Computed values

monoclinic HfSnS3Te (space group No. 8) by r²SCAN+D3(BJ) => near-Fermi-level density of states (DOS, window half-width ≈ 0.4 eV) 0.075 states/eV per atom
3R-molybdenum(IV) sulfide, Rh(Mo), 7.69% Rh-doped by rVV10 => calculated highest occupied to lowest unoccupied eigenvalue gap 0.142 eV
(010) orthorhombic Nb2IrPdSi2 surface (space group No. 26), d_slab = 14.6 Å by DFT-HSE06 (remark: doubtful: it includes the strain energy of another functional's geometry) => surface energy σ 3.0 J/m2
CaRh6As4 (space group P-6m2), Bi substituting for As (9-fold site), 1 in 12 by DFT-HSE06 => near-Fermi-level density of states (DOS, window half-width ≈ 0.4 eV) 0.351 states/eV per atom
Mg6Ag2Ga (space group P-3m1) by DFT-HSE06 (remark: doubtful) => near-Fermi-level density of states (DOS, window half-width ≈ 0.4 eV) 0.242 states/eV per atom
tetragonal Pd7InSb2 (space group No. 139), neutral V(Pd) (8-fold site), supercell size: 30 atoms by DFT-r2SCAN => near-Fermi-level density of states (DOS, window half-width ≈ 0.4 eV) 0.356 states/eV per atom
monoclinic Mn2Fe3Ni2 (space group No. 12) by DFT (LDA) (remark: not the ground state; doubtful: it includes the strain energy of another functional's geometry) => ΔHf 0.0 eV per atom
tetragonal Ca2MnIr4P3 (space group No. 115), Cu(Ir) (site 2 of 3), 12.5% Cu-doped by r²SCAN+rVV10 (remark: not the ground state) => near-Fermi-level density of states (DOS, window half-width ≈ 0.4 eV) 0.495 states/eV per atom, spin polarization around the Fermi energy -0.89 %, net spin magnetic moment per cell 7.417 μB, largest atomic spin magnetic moment 3.592 μB
cubic VNi2Al (space group No. 225), Cu(Ni), 1 out of 16 by DFT-r2SCAN => energy of substitution 0.6 eV
trigonal RhNi3Se8 (space group No. 164), two-dimensional structure, 2L by r²SCAN+D3(BJ) => work function Φ 5.5 eV
tetragonal Sr2Fe2OSe2F2 (space group No. 139) by DFT-HSE06 (remark: doubtful) => calculated electronic band gap 1.5 eV
monoclinic La4CSe3 (space group No. 13), neutral V(Se) (site 3 of 3), 32-atom supercell, referenced to the pure elements by DFT-r2SCAN => E_form 5.0 eV